Computed values

compound & case & theory & remark & result \\
\hline
the aqueous reaction HF + Si(OH)3(OGe(OH)3) → SiF(OH)3 + Ge(OH)4 & undissociated molecules at 1 mol/L in pure water, no explicit solvent & DLPNO-CCSD(T)/CBS//B3LYP-D4 plus ωB97M-V/SMD solvation & checked against only a few measurements; the continuum hydrates HF too weakly & ΔrG(25 °C) -39.4 kJ mol⁻¹ \\
the aqueous reaction HBr + Mo(O)2(OH)(OMo(O)2(OH)) → Mo(O)2Br(OH) + Mo(O)2(OH)2 & undissociated molecules at 1 mol/L in pure water, no explicit solvent & ωB97M-V/SMD//B3LYP-D4 & checked against only a few measurements & ΔrG(25 °C) -14.4 kJ mol⁻¹; reaction electronic energy -13.6 kJ mol⁻¹ \\
solution reaction HF + Si(OH)3(CH(SiH3)2) → SiF(OH)3 + SiH3(CH2SiH3) (solvent: water) & undissociated molecules at 1 mol/L in pure water, no explicit solvent & ωB97M-V/C-PCM//B3LYP-D4 & checked against only a few measurements & ΔrG(25 °C) -127.1 kJ mol⁻¹ \\
aqueous-phase reaction between HF and SiHF2(SiH3) forming SiF3(SiH3) and H2 & undissociated molecules at 1 mol/L in pure water, no explicit solvent & ωB97M-V/SMD//B3LYP-D4 & checked against only a few measurements; the continuum hydrates HF too weakly & ΔrG(25 °C) -122.0 kJ mol⁻¹; reaction electronic energy -117.6 kJ mol⁻¹ \\
aqueous-phase reaction between Si(OH)2(OSiH3)(CH2CH2CH2NH2) and H2O forming Si(OH)3(CH2CH2CH2NH2) and SiH3(OH) & undissociated molecules at 1 mol/L in pure water, no explicit solvent & LC-ωPBE-D3(BJ)/SMD//B3LYP-D4 & checked against only a few measurements & ΔrG(25 °C) 11.6 kJ mol⁻¹ \\
aqueous-phase reaction between HF and SiH2(GeH3)2 forming SiHF(GeH3)2 and H2 & undissociated molecules at 1 mol/L in pure water, no explicit solvent & PBE0-D3(BJ)/SMD//B3LYP-D4 & checked against only a few measurements; the continuum hydrates HF too weakly & ΔrG(25 °C) -67.0 kJ mol⁻¹ \\
solution reaction NH2OH + W(O)2(OH)(OW(O)2(OH)) → W(O)2(OH)(ONH2) + W(O)2(OH)2 (solvent: water) & undissociated molecules at 1 mol/L in pure water, no explicit solvent & PBE0-D3(BJ)/SMD//B3LYP-D4 & checked against only a few measurements & ΔrG(25 °C) -21.6 kJ mol⁻¹ \\
aqueous-phase reaction between Si(OH)2(OSiH3)(CH2CH3) and H2O forming Si(OH)3(CH2CH3) and SiH3(OH) & undissociated molecules at 1 mol/L in pure water, no explicit solvent & DLPNO-CCSD(T)/CBS//B3LYP-D4 plus ωB97M-V/SMD solvation & checked against only a few measurements & ΔrG(25 °C) 8.4 kJ mol⁻¹ \\